When cubic HfZr₂N₄ (space group Fd-3m) is calculated with TASK, the theoretical excess of the least direct gap over the band gap in TASK is 0.15 eV.
We ran TASK on rhombohedral ZnThF₆ (space group R-3m) and found that its theoretical excess of the least direct gap over the band gap in TASK is 0.04 eV.
When trigonal Si₁₉As₆H₆F₄ (space group P3) is calculated with TASK, the theoretical excess of the least direct gap over the band gap in TASK is 0.00 eV.
When pseudobrookite-type Al₂TiO₅ is calculated with TASK, the theoretical excess of the least direct gap over the band gap in TASK is 0.23 eV.
We ran TASK on AgInSnSe4 (space group I-4) and found that its theoretical excess of the least direct gap over the band gap in TASK is 0.00 eV.
We ran TASK on monoclinic Ge₂SeS (space group P2₁/m) and found that its theoretical excess of the least direct gap over the band gap in TASK is 0.00 eV.
When monoclinic Zn₂SiO₄ (space group Pc) is calculated with TASK, the theoretical excess of the least direct gap over the band gap in TASK is 0.00 eV.
When GeSiAs2 (space group R3m) is calculated with TASK, the theoretical excess of the least direct gap over the band gap in TASK is 1.08 eV.